Computed values

Compound, Symmetry, System, Method, Volume per atom [Å³ per atom]
LuIr2Al3 intermetallic, P6/mmm, -, DFT (LDA), 16.1
CdPtAl5 intermetallic, P4/mmm, -, DFT-PBEsol, 17.6
MgZn5O6, P31m, -, PET-OMAD-S (machine-learned potential), 11.8
strontium calcium nickel silicide Sr2CaNi3Si6, C2/m, -, hybrid DFT (HSE06), 18.5
CHfSW, P-6m2, -, DFT (r2SCAN), 13.9
Zr2Pt2Se7Te, P3m1, +1.5% uniaxial strain along [1-100], r2SCAN+D3(BJ), 24.0
Ta5W4, P-3m1, -, DFT-PBEsol, 16.6
lithium scandium arsenide Li3ScAs2, P-3m1, -, hybrid DFT (HSE06), 15.9